Task: estimate the r2SCAN + T-matrix and Boltzmann transport result for substitutional Ti on the C site in 4H-SiC (4H polytype, off-site Ti_C(h) resembling Ti_i next to V_C, charge state +1, 1 unpaired electron, phonon–free-carrier scattering excluded, averaged over directions) (remark: this method missed its lab check on dopants that give free carriers; the defect's scattering is probably a little low; leaves out scattering by the defect's spin or reorientation; rough, as it's largely extrapolated to long waves).
Answer: lattice thermal conductivity at 300 K (1e21 defects/cm³) 64.4 W/(m K)

Q: What does PBEsol (partly with r2SCAN force constants) + T-matrix and Boltzmann transport give for substitutional Na on the In site in ZnInGaO4 (R3m, #160) (ordered model, q = -2, n_def = 1×10²⁰ cm⁻³, without phonon-carrier scattering) (remark: the same calculation in r2SCAN missed its lab check on dopants that give free carriers; the defect's scattering is probably a little low; the change in the bonds probably reaches beyond the atoms calculated; the real, disordered material conducts heat much less well)?
A: The lattice thermal conductivity at 300 K (along c) is 15.0 W/(m K).

Task: estimate the HSE06 (partly with r2SCAN force constants) + T-matrix and Boltzmann transport result for Co on Al's site in wurtzite AlN (P63mc) (charge +1, 5 unpaired electrons, no free-carrier scattering, averaged over directions) (remark: the same calculation in r2SCAN missed its lab check on dopants that give free carriers; the defect's scattering is probably a little low; leaves out scattering by the defect's spin or reorientation).
Answer: lattice thermal conductivity at 300 K (1e17 defects/cm³) 340 W/(m K), lattice thermal conductivity at 300 K (1e18 defects/cm³) 336 W/(m K), lattice thermal conductivity at 300 K (1e19 defects/cm³) 304 W/(m K), lattice thermal conductivity at 300 K (1e20 defects/cm³) 191 W/(m K) and lattice thermal conductivity at 300 K (1e21 defects/cm³) 76.8 W/(m K)